- (001) monoclinic CsC2N5 surface (C2/c), 15.0 Å slab: r2SCAN E_vac − E_CBM 2.1 eV
- (010) monoclinic AgGe2As3 surface (Cc), 18.3 Å slab: HSE06 E_vac − E_CBM 4.7 eV
- CdInPSe, film with its surfaces parallel to the (11-20) planes, around 8 Å in thickness, indices relative to the ordered structure's axes: HISS E_vac − E_CBM 3.8 eV
- (001) monoclinic GaVO4 surface (C2/m), 6.2 Å slab: optB88-vdW E_vac − E_CBM 4.6 eV
- Sr4CaS5 (I4/mmm), (100) surface, 4.2 Å film: r2SCAN E_vac − E_CBM 1.6 eV
- Mo3S3SeTe2 (Cm), sheet, 2 layers: r2SCAN+rVV10 (remark: doubtful) E_vac − E_CBM 3.5 eV
- CaAl2Te4, film with its surfaces parallel to the (100) planes, around 12 Å in thickness, indices relative to the ordered structure's axes: MS-B86bl E_vac − E_CBM 3.6 eV
- Hg3SeTe2 (I-4m2), (100) surface, 4.5 Å film: rSCAN E_vac − E_CBM 4.0 eV